formula & symmetry & case & method & remark & result \\
\hline
an extra Ag atom in amorphous Ru80P20 & - & relaxed from the largest voids, mean over sites & r²SCAN & a learned potential made the glass & Bader charge of Ag at its equilibrium site 0.00 e; QTAIM atomic volume of Ag at the equilibrium position 14.2 Å³; on-site magnetic moment of silver in its relaxed configuration 0.0 μ_B; minimum interatomic distance to Ag at its resting site 2.50 Å \\
single Ag atom on free-standing monolayer 1H-WSe2 with a V_WSe3 vacancy complex (one W and three neighbouring Se, cut from the upper face) & - & relaxed adsorption configuration, approached from below & r²SCAN+rVV10 & - & Ag Bader charge 0.12 e; local magnetic moment on the Ag atom from Hirshfeld partitioning 0.02 μ_B; spin moment of the whole cell (N↑ − N↓) 1 μ_B; minimum Ag–W distance 2.77 Å; minimum Ag–Se distance 2.79 Å \\
silver interstitial in amorphous Ta50Si20N30 & - & inserted into the largest voids, then relaxed, average over sites & r²SCAN & a learned potential made the glass & Ag Bader charge in the transition state for the lowest-barrier migration hop -0.55 e; atomic volume of Ag from Bader analysis, saddle point of the easiest hop 18.7 Å³; local magnetic moment of Ag at the transition state of the lowest-barrier jump 0.0 μ_B; distance from Ag to its nearest atom at the easiest hop's saddle 2.34 Å \\
HfN & Fm-3m & Ag migration by the vacancy mechanism, on Hf's site, paired with a vacancy of Hf & r²SCAN & - & net atomic charge of Ag from Bader analysis, lowest-energy state 0.46 e; Ag magnetic moment in the lowest-energy configuration 0.0 μ_B; relaxation volume in the lowest-energy state 0.6 Å³; shortest Ag-N distance in the lowest-energy state 2.38 Å \\